First-principles data

Formula	Space group	Case	Method	Remark	ΔHf (EF = E_VBM + Eg/2) [eV]
calcium scandium oxide CaSc2O4	Fd-3m	H at an interstitial site, in the growth that favours it most	r²SCAN with HSE06 band edges	-	1.21
YCuSe2	C2/m	Se vacancy, site 4i at 0.38 0 0.71, in the growth that favours it most	r²SCAN with HSE06 band edges	further charges may be stable	3.24
CdI2-type HfSe2	-	interstitial Se, in the growth that favours it most	r²SCAN+rVV10 with HSE06 band edges	-	1.84
strontium zinc phosphide Sr2ZnP2	Cmc2_1	vacant P site, site 4a at 0 0.44 0.8, in the growth that favours it most	r²SCAN+rVV10 with HSE06 band edges	further charges may be stable	1.21
enargite-type Cu3PS4	-	Cd on the Cu site, site 2a at 0 0.15 0, in the growth that favours it most	r²SCAN with HSE06 band edges	-	1.24
sodium silver oxide Na3AgO2	Ibam	Sr on the Ag site, in the growth that favours it most	r²SCAN with HSE06 band edges	-	2.20
orthorhombic CaTiO3	-	interstitial Ti, in the growth that favours it most	r²SCAN with HSE06 band edges	further charges may be stable; By its imaginary polar vibration the perfect crystal would distort at 0 K, and these numbers are for the undistorted form	-3.70
AgNiSbS3	P212121	Ag vacancy, in the growth that favours it most	r²SCAN with HSE06 band edges	further charges may be stable	0.46
barium bismuth indium selenide Ba2BiInSe5	Cmc2_1	N on the Se site, site 4a at 0 0.04 0.63, in the growth that favours it most	r²SCAN+rVV10 with HSE06 band edges	further charges may be stable	3.26
CaMgP2O7	P-1	N on the O site, site 2i at 0.22 0.89 0.02, in the growth that favours it most	r²SCAN with HSE06 band edges	-	0.87
SrPTe3	P21/c	interstitial H, in the growth that favours it most	r²SCAN+rVV10 with HSE06 band edges	-	1.65
In2TeO6	P321	Sb on Te's site, site 1a at 0 0 0, in the growth that favours it most	r²SCAN with HSE06 band edges	further charges may be stable	1.49
Sr2TiO(PO4)2	Cc	N on the O site, site 4a at 0.38 0.13 0.29, in the growth that favours it most	r²SCAN with HSE06 band edges	-	1.98
CsNaTiO3	Cmcm	N on O's site, site 8e at 0.29 0 0, in the growth that favours it most	r²SCAN with HSE06 band edges	-	1.75
orthorhombic BiSbSe3	-	Bi on the Sb site, in the growth that favours it most	r²SCAN+rVV10 with HSE06 band edges	-	0.01
CsTeSe3	P2_1/c	S on the Se site, site 4e at 0.12 0.6 0.47, in the growth that favours it most	r²SCAN+rVV10 with HSE06 band edges	further charges may be stable	0.05
kesterite Ag2ZnGeSe4	-	Tm on the Ag site, site 2c at 0 0.5 0.25, in the growth that favours it most	r²SCAN with HSE06 band edges	further charges may be stable	1.76
MgSe2O5	Pbcn	Cl on the O site, site 4c at 0 0.43 0.25, in the growth that favours it most	r²SCAN with HSE06 band edges	further charges may be stable	2.47
silver magnesium aluminum selenide AgMg2AlSe4	I-42m	Sc on the Mg site, in the growth that favours it most	r²SCAN+rVV10 with HSE06 band edges	further charges may be stable	1.10
C14H10N6S4Zn	P2_12_12	vacant S site, site 4c at 0.25 0.56 0.21, in equilibrium with the phases into which the crystal would decompose	r²SCAN+rVV10 with HSE06 band edges	-	1.17
calcium bismuth hafnium oxide CaBi2HfO6	R3	vacant Bi site, site 3a at 0 0 0.71, in the growth that favours it most	r²SCAN with HSE06 band edges	-	0.19
6H-SiC	P6_3mc	Ti on the Si site, site 2b at 1/3 2/3 0.83, in the growth that favours it most	r²SCAN with HSE06 band edges	-	2.26
zinc beryllium oxide Zn2BeO3	Imm2	vacant Be site, in the growth that favours it most	r²SCAN with HSE06 band edges	further charges may be stable	3.16
niobium sulfide NbS3	P2_1/c	H at an interstitial site, in the growth that favours it most	r²SCAN+rVV10 with HSE06 band edges	-	1.46